Calculated properties

compound; system; method; remark; result
1,3-dimethylimidazol-2-ylidene adsorbed on β-Si3N4(0001) with 6.0 F and 6.0 NH per nm²; coverage 0.67 per nm², intact; r²SCAN+rVV10; -; "net Bader charge on the adsorbate 0.08 e; vacuum level shift on adsorption -0.66 eV"
gas-phase reaction between MoO2F2 and SiF2 yielding the insertion product MoO2(SiF3)F; -; ωB97X-D3(BJ); a species has a lower, rearranged form; "reaction entropy at 298 K and 1 bar -155.4 J/(mol K); zero-point contribution to the reaction enthalpy 7.4 kJ/mol"